Simulation summary

Compound & System & Theory & Remark & Result \\
\hline
C in place of O with additional H near the interface of amorphous SiO$_{2}$ atop amorphous InGaZnO$_{4}$ in model 2 & 1.9 Å from interface 1 on the amorphous InGaZnO$_{4}$ side & r²SCAN & one site in one model; a metastable level in HSE06; the glass itself may hold the carrier; includes a wider rearrangement of the stack; an unsure charge correction; its depth differs with its charge; the same calculation in HSE06 missed its lab check & +4/+3 CTL referenced to the VBM of amorphous InGaZnO$_{4}$ 1.12 eV \\
Zn_Al near the a-Al$_{2}$O$_{3}$/a-InGaZnO$_{4}$ interface & 4.9 Å from interface 2 in a-Al$_{2}$O$_{3}$, coordinated by 5 O & HISS & one site in one model; involves a charge at which the stack's own anions bond to each other; the same calculation in HSE06 missed its lab check & +1/0 CTL referenced to the VBM of amorphous InGaZnO$_{4}$ 1.49 eV \\